{"compound": "hcp ruthenium (0001) surface beneath a thin melt-quenched layer of Al₂O₃", "system": "film areal density 49×10¹⁴ cm⁻², averaged over 2 structural models, A = 101 Å²", "method": "LAK + Boltzmann transport", "remark": "the same calculation in r2SCAN missed its lab check; a learned potential made the layer", "diffuse scattering fraction 1 - p (0 for specular scattering)": 0.496, "(ρ − ρ_bulk)·d per surface of a thick film [μΩ cm nm]": 3.56}
{"compound": "Al-terminated θ-CuAl2(110) roughened by 0.75 monolayer of its own atoms on random lattice sites", "system": "mean of 2 samples, cut with its top layer 1.35 Å above the next (Al) layer, termination variant 1, 163 Å² surface cell", "method": "r2SCAN + Boltzmann transport", "remark": "this method missed its lab check on pure metals", "diffuse scattering fraction 1 - p (0 for specular scattering)": 0.873, "Δρ·d per surface, thick-film limit, averaged over current directions [μΩ cm nm]": 11.44, "surface-scattering contribution to the resistivity–thickness product per surface, thick-film limit, current along [001] [μΩ cm nm]": 10.65, "surface-scattering contribution to the resistivity–thickness product per surface, thick-film limit, current along [11̄0] [μΩ cm nm]": 12.22}
{"compound": "D019 Al3Y(0001) with 16.0 O atoms per nm², deposited at random and annealed", "system": "mean of 2 samples, 137 Å² surface cell", "method": "LAK + Boltzmann transport", "remark": "the same calculation in r2SCAN missed its lab check on pure metals", "diffuse scattering fraction 1 - p (0 for specular scattering)": 0.648, "(ρ − ρ_bulk)·d per surface of a thick film [μΩ cm nm]": 37.13}
{"compound": "hcp Ru(10-10) under a thin melt-quenched Ta layer", "system": "layer areal density 26 atoms nm⁻², mean over 2 realizations, cleaved with the outermost plane 0.78 Å above the second, in-plane cell area 92 Å²", "method": "LAK + Boltzmann transport", "remark": "the same calculation in r2SCAN missed its lab check; a learned potential made the layer; so thin a layer can crystallize, which makes the result depend on the cell; the samples are probably one ordered structure", "diffuse scattering fraction 1 - p (0 for specular scattering)": 0.462, "Δρ·d per surface, thick-film limit, averaged over current directions [μΩ cm nm]": 3.12, "surface-scattering contribution to the resistivity–thickness product per surface, thick-film limit, current along [12̄10] [μΩ cm nm]": 3.63, "surface-scattering contribution to the resistivity–thickness product per surface, thick-film limit, current along [0001] [μΩ cm nm]": 2.61}